Mg_3 cluster on the bare buckled-dimer Si(100) surface in its p(2×2) cell, lowest total energy among the structures sampled, no cluster-surface reaction; rev-vdW-DF2 (remark: the same calculation in r2SCAN+rVV10 missed its lab check; a cluster fell apart in this method; the heaped form may be barely stable, or a saddle); E_form per atom (vs. bulk metal) -0.24 eV; E_b/n relative to isolated gas-phase atoms (positive = bound) 1.61 eV
amorphous In-Ga-Zn-O (In:Ga:Zn = 1:3:6), Ga atom (bonded to 4 O at 1.83 to 1.91 Å) (the higher in coupling of 2 such), pristine, quenched model 5; LAK on r²SCAN geometries (remark: such values missed their lab check; a learned potential made the glass); C_Q (e²qQ/h) of ⁷¹Ga 13.4 MHz